DFT results

According to Tersoff (force field), Ge5Si3 in Cm (+1.5% uniaxial strain along [100]) has a volume of 22 Å³/atom.